Computed values

We ran r²SCAN+rVV10 on Sb single atom + V_S(top) in free-standing 1H-MoS2 monolayer (remark: not checked against measurements) and found that its ΔE‡ for downward passage through the sheet, relative to the landing site on the upper face is 7.78 eV and its crossing barrier from the lower face to the upper face, with the landed adatom as initial state is 5.08 eV.
When isolated W atom on substrate-free 1T-TiS2 single layer with a cross-layer S vacancy pair on nearest-neighbour top and bottom sites is calculated with HSE06+rVV10 on r²SCAN+rVV10 geometries (remark: not checked against measurements; the empty opening is metastable; a trap on the path costs more to leave; assumes that the spin changes freely), the energy barrier for passing through the monolayer from the landing site is 0.98 eV.
We ran r²SCAN+rVV10 on one manganese atom on an unsupported 1H-MoTe2 monolayer with a pair of tellurium vacancies stacked directly above one another in the two faces (remark: not checked against measurements; a trap on the path costs more to leave; assumes that the spin changes freely; leaving the opening costs more) and found that its energy barrier for passing through the monolayer from the landing site is 0.75 eV.
When single Ru atom on freestanding 1T-PtSe2 monolayer with one Se vacancy in the top Se layer is calculated with RPBE on r²SCAN+rVV10 geometries (remark: not checked against measurements; the top is a crossing of two electronic states), the ΔE‡ for downward passage through the sheet, relative to the landing site on the upper face is 2.23 eV.